Calculated properties

## RuAl (space group Pm-3m), free-standing 0.75 nm thick (100) film, 5 atomic layers, symmetric Al termination
RPBE on rescaled r2SCAN geometries results
remark: this method missed its lab check on elements' work functions
work function: 3.06 eV

## IrSi (space group Pnma), free-standing 0.55 nm thick (100) film, 6 atomic layers, Si termination top and bottom, bulk-truncated d12(Si–Ir) = 1.00 Å
r2SCAN results
remark: this method missed its lab check on elements' work functions
work function: 5.20 eV

## NiSi (space group Pnma), free-standing 0.5 nm thick (010) film, 3-layer slab
PBEsol on rescaled r2SCAN geometries results
remark: this method missed its lab check on elements' work functions
work function: 4.70 eV

## CH₃C adsorbed on Cu(111), surface cell area 0.9 nm²
rev-vdW-DF2 results
work function (7.8 per nm²): 3.39 eV
mean Bader charge per adsorbate (7.8 per nm²): -0.42 e
work function (8.9 per nm²): 3.35 eV
mean Bader charge per adsorbate (8.9 per nm²): -0.43 e

## an adlayer of SiH on Si-terminated tetragonal MoSi2(112), 1.24 nm² cell
rev-vdW-DF2 results
work function (0.8 per nm²): 4.53 eV
mean Bader charge per adsorbate (0.8 per nm²): -0.03 e
work function (7.3 per nm²): 4.54 eV
mean Bader charge per adsorbate (7.3 per nm²): 0.02 e
work function (9.7 per nm²): 4.48 eV
mean Bader charge per adsorbate (9.7 per nm²): -0.01 e

## adlayer of atomic Mo on Mo/N-terminated β-Mo2N(001), surface cell area 1.08 nm²
rev-vdW-DF2 results
remark: at best metastable in rev-vdW-DF2
work function (20.4 per nm²): 4.12 eV
mean Bader charge per adsorbate (20.4 per nm²): 0.07 e

## CH₃(ads) layer on ScSi(010) (Sc/Si-term., c < a < b), surface cell area 1.16 nm²
rev-vdW-DF2 results
work function (6.9 per nm²): 4.33 eV
mean Bader charge per adsorbate (6.9 per nm²): -0.61 e
work function (8.6 per nm²): 4.58 eV
mean Bader charge per adsorbate (8.6 per nm²): -0.59 e
work function (13.8 per nm²): 4.52 eV
mean Bader charge per adsorbate (13.8 per nm²): -0.64 e

## NiAl (space group Pm-3m), free-standing 1.15 nm diameter [110] nanowire, 36 atoms per repeat, as Al18Ni18
RPBE on rescaled r2SCAN geometries results
remark: this method missed its lab check on elements' work functions
work function: 4.33 eV

## layer of adsorbed CO on Si-terminated ZrSi₂(021) (lattice parameters c < a < b), surface cell area 0.92 nm²
rev-vdW-DF2 results
work function (1.1 per nm²): 5.08 eV
mean Bader charge per adsorbate (1.1 per nm²): -0.35 e
work function (4.4 per nm²): 5.39 eV
mean Bader charge per adsorbate (4.4 per nm²): -0.34 e
work function (6.6 per nm²): 5.55 eV
mean Bader charge per adsorbate (6.6 per nm²): -0.33 e

## adlayer of tmm on Ru(10-15), 1.35 nm² cell, tmm: trimethylenemethane
rev-vdW-DF2 results
remark: a forced packing, past saturation
work function (4.4 per nm²): 4.19 eV
mean Bader charge per adsorbate (4.4 per nm²): -0.50 e
work function (5.2 per nm²): 4.37 eV
mean Bader charge per adsorbate (5.2 per nm²): -0.47 e

## pseudomorphic Mo/Ir(111), 3 ML
r2SCAN+rVV10 results
work function: 5.23 eV
shortest distance from the first layer to substrate Ir: 2.67 Å
Bader charge per atom of the first layer: 0.37 e
magnitude of the top layer's Hirshfeld spin moment per atom: 0.00 μB
top layer's d-band centre relative to the Fermi level: 0.01 eV

## Ta (space group Im-3m), free-standing 1.17 nm thick (110) film, slab of 5 atomic layers, ordered N adlayer (6.5 atoms/nm²) on the top surface
PBEsol on rescaled r2SCAN geometries results
remark: this method missed its lab check on elements' work functions
work function (mean of the top and bottom faces): 4.76 eV